First-principles data

r2SCAN meta-GGA predicts that CuGeAsSe (R3m, #160) (remark: doubtful: two programs disagree under PBEsol; metallic, and in good metals electrons carry most of the heat; the lattice part leaves out scattering by electrons, so may be too high) has a c-axis phonon thermal conductivity κ_ph at room temperature of 12.11 W/(m K).
rev-vdW-DF2 gives AlSCl (R3m, #160) (remark: doubtful: two programs disagree under rev-vdW-DF2) a c-axis phonon thermal conductivity κ_ph at room temperature of 1.526 W/(m K).
r2SCAN meta-GGA predicts that CuGa2AsSe2 (I-4m2) (remark: doubtful) has a c-axis phonon thermal conductivity κ_ph at room temperature of 7.148 W/(m K).
r2SCAN meta-GGA gives BeCd2ZnSe4 (R3m, #160) (remark: doubtful) a c-axis phonon thermal conductivity κ_ph at room temperature of 1.958 W/(m K).
r2SCAN meta-GGA predicts that InAl4P3Bi2 (R3m) (remark: doubtful) has a c-axis phonon thermal conductivity κ_ph at room temperature of 5.913 W/(m K).
r2SCAN meta-GGA gives Ga3SbAs2 (I-4m2, #119) (remark: doubtful: two programs disagree under PBEsol) a c-axis phonon thermal conductivity κ_ph at room temperature of 19.12 W/(m K).
DFT (PBEsol) predicts that Cd4HgSe5 (I-4, #82) (remark: doubtful) has a c-axis phonon thermal conductivity κ_ph at room temperature of 2.205 W/(m K).
DFT (PBEsol) predicts that InGaAl4Sb6 (P3m1, #156) (remark: doubtful) has a c-axis phonon thermal conductivity κ_ph at room temperature of 7.855 W/(m K).